Simulation summary

formula & space group & case & method & remark & result & experiment \\
\hline
Mg2PtPd3 & Cmmm & - & PBEsol & - & bulk elastic modulus 143 GPa & - \\
Fe4Pt3Ni & P4/mmm & (110) surface, 3.8 Å film & HSE06 & doubtful: the cells may be in different spin or electronic states, so their differences needn't come from the stated change & mean density of states in a window of roughly ±0.2 eV centred on E$_{F}$ 0.305 states/eV per atom; spin polarization near the Fermi level -8.51 %; maximum spin magnetic moment on a single atom 3.571 Bohr magnetons & - \\
Si$_{20}$C$_{19}$Br & #156 & - & mBEEF & - & computed widest gap in the density of states around E$_{F}$ 0.639 eV; computed energy gap between occupied and unoccupied states 0.000 eV & - \\
YTlSSe(11-20) & #186 & 8.0 Å film & r2SCAN & - & surface energy σ 0.61 J m-2 & - \\
cubic perovskite barium tin oxide & - & lutetium at the tin position (Lu$_\text{Sn}$), 1 in 8 & HISS & - & computed widest gap in the density of states around E$_{F}$ 4.156 eV; computed energy gap between occupied and unoccupied states 0.000 eV; maximum spin magnetic moment on a single atom 0.073 Bohr magnetons & BaSnO3 (cubic perovskite, Pm-3m): band gap 2.99 eV (single crystal, 298 K, indirect, melt-grown, undoped, optical absorption) \\
Ba$_{5}$Co$_{5}$O$_{14}$ & #164 & hafnium at the barium position (Hf$_\text{Ba}$) (6-fold site), 1 in 5 & PBEsol & - & total spin moment m$_{s}$ of the cell 9 Bohr magnetons; maximum spin magnetic moment on a single atom 2.417 Bohr magnetons & - \\
Pb$_{8}$SSe$_{3}$Te$_{4}$ & #166 & neutral hydrogen interstitial defect (H$_\text{i}$), 32-atom cell, from the pure elements & r²SCAN+rVV10+SOC & doubtful: it includes the strain energy of another functional's geometry & defect formation enthalpy ΔH$_{f}$ 0.68 eV & - \\
BaIn & #63 & - & SG4 & doubtful: it includes the strain energy of another functional's geometry & ΔE$_{f}$ -0.45 eV/atom & - \\
ZrTaSi & #189 & - & PBEsol & - & mean density of states in a window of roughly ±0.4 eV centred on E$_{F}$ 0.770 states/eV per atom & - \\
RhPSe & P213 & (110) surface, 8.2 Å film & r2SCAN & - & surface energy σ 1.87 J m-2 & - \\
GdRu$_{2}$B$_{2}$(010) & #70 & 8.9 Å film & HSEsol & - & mean density of states in a window of roughly ±0.2 eV centred on E$_{F}$ 0.278 states/eV per atom; spin polarization near the Fermi level 10.06 %; maximum spin magnetic moment on a single atom 7.082 Bohr magnetons & - \\
Cs$_{3}$H$_{2}$F(100) & #139 & 6.5 Å film & r2SCAN & - & surface energy σ 0.26 J m-2 & - \\
RhPdCuIn & #216 & silver at the rhodium position (Ag$_\text{Rh}$), 1 in 8 & PET-OMAD-S (machine-learned potential) & - & substitutional energy 0.45 eV & - \\
Mg$_{2}$Cd$_{3}$S$_{3}$Se$_{2}$(100) & #44 & 6.2 Å film & AM05 & - & E$_{vac}$ − E$_{CBM}$ 3.58 eV & - \\
MgAu$_{2}$Sn & #123 & neutral boron interstitial defect (B$_\text{i}$), 32-atom cell, from the pure elements & OFR2 & doubtful: it includes the strain energy of another functional's geometry & defect formation enthalpy ΔH$_{f}$ 2.01 eV & - \\
Mg$_{4}$RhPd$_{2}$Au & #166 & neutral gold vacancy defect (v$_\text{Au}$), 32-atom cell, from the pure elements & r2SCAN & - & defect formation enthalpy ΔH$_{f}$ 1.39 eV & - \\